Simulation summary

| Formula | Case | Method | Angle between the new bond and the bond to the leaving group [degrees] |
|---|---|---|---|
| first intermediate in the aqueous cleavage of the Ga-O bond of Ga(OH)2(H2O)-OIn(OH)2(H2O) (a cluster model of an oxide of In, Ga, Zn or Sn, such as IGZO or ITO) by HF2⁻ | 3 further explicit waters, etchant at 1 mol/L, a path on which the metal first binds the new group; at this point: with the bond whole and a new group other than water on the metal | B3LYP-D4/C-PCM | 89 |